Calculated properties

[ωB97X-D3(BJ)] complex of MoO₂(CH₃)Cl with Ga(CH₃)₂Cl formed when MoO₂Cl₂ and Ga(CH₃)₃ exchange ligands in the gas phase, singlet: Ga–Cl distance (bond formed in the reaction) = 2.32 Å, Mayer bond index of the Ga-Cl bond that the reaction creates = 0.55
[ωB97X-D3(BJ)] gas-phase ligand-exchange reaction Ga(C₂H₅)₃ + SiCl(CH₃)₃ → Ga(C₂H₅)₂Cl + Si(CH₂CH₃)(CH₃)₃: length of the newly formed Ga–Cl bond in the first product = 2.17 Å, Mayer bond index for the Ga-Cl bond formed in the first product = 1.03, charge on Ga in the first product from Hirshfeld population analysis = 0.51 e, Si–C internuclear separation for the new bond in the second-listed product = 1.88 Å, Si–C Mayer bond order in the second product (new bond) = 1.07, Hirshfeld (stockholder) charge on the second product's Si atom = 0.38 e